First-principles data

compound  space group  system  method  remark  result
triclinic Ru7Ba2O18  #2  -  TM  doubtful  electronic density of states near the Fermi level (within about 0.4 eV) 0.553 states/eV per atom; near-E_F spin polarization -8.08 %; largest local spin magnetic moment μ_spin 1.177 μ_B
monoclinic Zn2SnCdO4  #6  neutral Cd_{Zn} center (site 2 of 2), 32 atoms per supercell  B1WC  doubtful: a label or description may not fit the structure that was computed  calculated widest gap in the density of states around E_F 1.345 eV; calculated energy gap between occupied and unoccupied states 1.345 eV
BaIn2Te4  I422  (100) surface, 16.9 Å film  r2SCAN  -  E_vac − E_CBM 4.21 eV
Mn3Rh2Pt  P-3m1  (10-10) surface, 7.4 Å film  vdW-DF2  -  vacuum work function 4.25 eV
rhombohedral CoRuVSi3  #160  neutral H_{i} center, 24-atom supercell, elemental reference states  rev-vdW-DF2  doubtful: it includes the strain energy of another functional's geometry  formation energy 0.41 eV
tetragonal HgCd3Mg2Te6  #115  neutral Cd_{Te} center (site 2 of 3), 24 atoms per supercell  r2SCAN  -  average nearest-neighbor outward relaxation at the defect site 0.053 angstrom; largest host-atom relaxation distance 0.085 angstrom
monoclinic Sc2SrTe4  #11  Ag_{Sr} center, 1 out of 4  PBEsol  -  calculated energy gap between occupied and unoccupied states 0.000 eV
rhombohedral Sn2Pb2S3Se  #166  -  LDA  without LO-TO splitting  highest phonon wavenumber at q = 0 (without LO–TO splitting) 233 cm-1
Li2CaAg2P2  R-3m  (11-20) surface, 10.6 Å film  r2SCAN  -  E_vac − E_VBM 4.27 eV
Ta4Rh5In  P4/mmm  (110) surface, 4.1 Å film  PBEsol  -  electronic density of states near the Fermi level (within about 0.2 eV) 0.827 states/eV per atom
monoclinic Sc4BBr3Cl2  #12  -  TM  doubtful: it includes the strain energy of another functional's geometry  E_f -1.63 eV/atom
hexagonal GaAgSc  #187  -  r2SCAN  -  electronic density of states near the Fermi level (within about 0.4 eV) 0.600 states/eV per atom
rhombohedral perovskite CuLaO3  -  As_{Cu} center, 25% As doping  PBEsol+U  -  electronic density of states near the Fermi level (within about 0.4 eV) 0.234 states/eV per atom
PaO2  Fm-3m  -  HSE06  -  calculated band-gap energy 0.00 eV
monoclinic Tl2MgSiTe2Se2  #5  -  MVS  -  m_e* 0.36 m0
rhombohedral Cu4BaAs2  #166  (10-10) facet, thickness t = 6.0 Å  WC  -  electronic density of states near the Fermi level (within about 0.2 eV) 0.347 states/eV per atom
orthorhombic MoTiSiGe  #25  In_{Ge} center, 1 out of 8  HSE06  -  electronic density of states near the Fermi level (within about 0.4 eV) 0.458 states/eV per atom
scheelite WSrO4  -  (101) facet, thickness t = 14.8 Å  HSE06  -  calculated lowest direct bandgap 6.097 eV
LaAl2Si2  Fmmm  -  HSE12s+SOC  -  average volume per atom 19.2 Å³ per atom
tetragonal Zn4P2BrCl  #82  -  PBEsol  -  average volume per atom 22.1 Å³ per atom
monoclinic AuSb2S2  #11  -  r²SCAN+rVV10  -  average volume per atom 23.7 Å³ per atom
cubic BAs  -  (110) facet, thickness t = 16.9 Å  HSE06@PBE  -  E_vac − E_VBM 5.43 eV
Sr2Ag4SnGe3  C222  Pb substituting for Ag (site 1 of 3), 1 in 12  r2SCAN  -  a-axis lattice constant 6.299 angstrom; unit-cell parameter b 6.341 angstrom; c-axis lattice parameter 11.53 angstrom; ⟨d_NN⟩ (dopant site, 4-fold coordination) 2.819 angstrom; volumetric strain based on volume per atom 2.034 %
tetragonal Al2Cu2PtRhTi2  #115  neutral V_{Cu} center (site 1 of 2), 32-atom supercell, elemental reference states  HSE06  doubtful: it includes the strain energy of another functional's geometry  formation energy 0.52 eV